{"formula": "CrCuO4", "sg": "Cmcm", "case": "uniaxial strain ∥ [100]: +1.6%", "xc": "PET-OMat-S (machine-learned potential)", "ΔE vs. the undeformed cell [meV per atom]": 1.118, "uniaxial tensile stress (negative in compression) [GPa]": 1.849}
{"formula": "Cu4TaMg", "sg": "F-43m", "case": "(001) in-plane biaxial strain of +0.75%", "xc": "PET-MAD-S 1.6 (machine-learned potential)", "ΔE vs. the undeformed cell [meV per atom]": 0.796, "⟨σ_∥⟩ (tension positive) [GPa]": 1.255}
{"formula": "KCN", "sg": "R3m", "case": "at 5 GPa", "xc": "LDA", "calculated E_g [eV]": 4.05}
{"formula": "Ga5In2As5Sb2", "sg": "R3m", "xc": "SevenNet-0 (machine-learned potential)", "remark": "without LO-TO splitting", "highest-frequency Γ mode without LO–TO splitting [cm^-1]": 216}
{"formula": "Al2MnCr", "sg": "P4/mmm", "xc": "HSEsol", "remark": "doubtful", "bulk modulus B [GPa]": 76}
{"formula": "Pt5Mo3", "sg": "P4/mmm", "xc": "PBEsol", "formation energy per atom [eV/atom]": -0.34}
{"formula": "Ti3Nb2ZrGe2Si", "sg": "Amm2", "case": "(010) in-plane biaxial strain of -1.2%", "xc": "r2SCAN", "volume [Å³ per atom]": 16.5}
{"formula": "PtSnNbTe6", "sg": "R3", "xc": "rVV10", "remark": "doubtful", "density of states N(E) averaged over approximately E_F ± 0.2 eV [states/eV per atom]": 0.532}
{"formula": "MgHfZnCd", "sg": "Cm", "xc": "r2SCAN", "density of states N(E) averaged over approximately E_F ± 0.4 eV [states/eV per atom]": 0.378, "E − E(Pmmm ordering) [meV per atom]": -12.87}
{"formula": "InGa6Sb5As2", "sg": "R3m", "xc": "MACE-MPA-0 (machine-learned potential)", "bulk modulus B [GPa]": 49}
{"formula": "Zn3Mg4O7", "sg": "R-3m", "case": "R-3m atomic arrangement with 14% mixed pairs", "xc": "r2SCAN", "volume [Å³ per atom]": 9.5}
{"formula": "SrFe2Se4", "sg": "I4/m", "case": "+1.6% biaxial strain in the (001) plane", "xc": "PBEsol", "net magnetization [μB per atom]": 0.18}